Simulation summary

Formula	System	Functional	Remark	Outward kinetic energy left to the F once it has escaped (estimated after a recoil of 11.06 eV) [eV]
α-Al₂O₃(0001) (initially bare) modified by replacing O with 2 F, 2.9 nm⁻²	recoil ejection of F from the surface, PKA: F with 2 F–Al bonds to the surface, depth from topmost atom: 0.32 Å, direction: outward normal, cell: 1.37 nm², temperature: 0 K	r²SCAN molecular dynamics	not checked against measurements	1.62